With hybrid DFT (HSE06), we obtain for a randomly mixed alloy of Hg$_{0.733}$Ge$_{0.267}$Te (F$\bar{4}$3m, cubic) (remark: The cell didn't keep the structure that is given, since its atoms moved up to 1.0 Å from their sites and it was strained by 5%, so its values are those of a distorted form) a computed band gap of 0.90 eV. With hybrid DFT (HSE06), we obtain for the (C$_{N}$ + Ge$_{Al}$) complex in wurtzite AlN (P6$_3$mc, hexagonal) a transition level above valence band (+1/0) of 0.90 eV, a transition level below conduction band (+1/0) of 4.70 eV, a transition level above valence band (0/-2) of 5.41 eV and a transition level below conduction band (0/-2) of 0.19 eV.